r2SCAN meta-GGA gives a single added water, H₂O or 2OH, in amorphous In–Ga–O (In:Ga = 3:1 at.) (remark: a learned potential made the glass; not checked against measurements, and a related check on crystals missed) a standard deviation of the dissociation energy into two hydroxyls over sites next to voids of 0.43 eV.
r2SCAN meta-GGA gives a single added water, H₂O or 2OH, in amorphous Ga–Zn–O (Ga:Zn = 5:1 at.) (remark: a learned potential made the glass; not checked against measurements, and a related check on crystals missed) a standard deviation of the dissociation energy into two hydroxyls over sites next to voids of 0.23 eV.